DFT results

| formula | symmetry | case | method | remark | result |
|---|---|---|---|---|---|
| SnCuScSe₂Te | Cmcm | (010) surface, 13.4-Å-thick slab | GGA-PBEsol | - | vacuum work function 4.0 eV |
| NbK₂FrO₄ | I4̄2m | (100) surface, 6.5-Å-thick slab | HISS | - | calculated VBM–CBM gap 5.0 eV |
| AlCo₂Si₂ | P3̄m1 | palladium replacing cobalt (PdCo), site fraction 1/12 | HSE06 hybrid DFT | - | energy of substitution -0.3 eV |
| AuAsTe | Pnma | (001) surface, 8.6-Å-thick slab | mBEEF | - | vacuum work function 5.3 eV |
| ZnMg₂Sb₂ | P3m1 | neutral zinc vacancy (VZn), 45-atom supercell, referenced to the pure elements | optB88-vdW | doubtful: it includes the strain energy of another functional's geometry | formation energy 0.5 eV |
| BiSnGa | - | (110) thin film, film thickness ~12 Å | optPBE-vdW | - | calculated VBM–CBM gap 0.0 eV |
| Ga₄PdSr | Cmcm | - | PET-OMat-S (machine-learned potential) | - | cell volume per atom 20 Å3/atom |
| RhAg₂Cl₆ | R3̄ | 2D sheet, 2-layer | HSE06+D3(BJ) | - | calculated VBM–CBM gap 0.0 eV |
| Sn₂Pd₄MgSr | R3̄m | (112̄0) surface, 11.3-Å-thick slab | HSE06 hybrid DFT | doubtful: it includes the strain energy of another functional's geometry | specific surface energy 0.9 J/m² |
| PdNb₂ | P4/nmm | copper replacing palladium (CuPd), site fraction 1/8 | GGA-PBEsol | - | energy of substitution 0.7 eV |
| Al₄AgYGe₂ | R3̄m | (101̄0) surface, 4.9-Å-thick slab | r2SCAN meta-GGA | - | mean nearest-neighbor separation 2.587 Å; extent of the slab's atomic coordinates along the surface normal 4.153 Å; shortest interatomic contact 2.460 Å |
| AuSrSi | P6₃/mmc | neutral silicon-on-gold antisite (SiAu), 24-atom supercell, referenced to the pure elements | r²SCAN+SOC | doubtful: it includes the strain energy of another functional's geometry | formation energy 0.0 eV |
| Mo₂Ba₄S₅O₃ | C2/m | - | PET-MAD-S 1.6 (machine-learned potential) | doubtful: the cell and its end members may not have kept one structure | formation energy referenced to the I4/mmm phases of Ba₂MoO₄ and Ba₂MoS₄ 17.98 meV atom⁻¹ |
| Al₃Co₂Si | Fd3̄m | - | HSE06 hybrid DFT | - | Poisson's ratio (Hill) 0.234 |
| Ni4Au2Sn7 | - | (001) film, about 8 Å thick (on the ordered crystal's own axes) | DFT-LDA | - | density of states N(E) averaged over approximately EF ± 0.2 eV 0.637 states/eV per atom |
| Cu3Au-type Ir₃Nb | - | zinc replacing niobium (ZnNb), site fraction 1/8 | r2SCAN meta-GGA | doubtful | energy of substitution 2.3 eV |